Crystal  Space group  System  Theory  Net magnetic moment [μB/atom]  expt.
rhombohedral lanthanum ferrite  No. 167  ε_biax = -1.2% in the (0001) plane  r2SCAN  1.0  unstrained LaFeO3 (orthorhombic perovskite, Pnma): saturation moment per atom = 0.0088 μB (single crystal, in a saturating field, weak ferromagnetic moment of canted antiferromagnet, bulk)